DFT results

| crystal | space group | method | calculated minimum direct band gap [eV] | calculated band gap with SOC [eV] |
|---|---|---|---|---|
| double perovskite Cs2NaScBr6 | - | hybrid DFT (HSE06) | 4.54 | 4.43 |
| K3NaCu4Se4 | Pmm2 | hybrid DFT (HSE06) | 2.47 | 2.46 |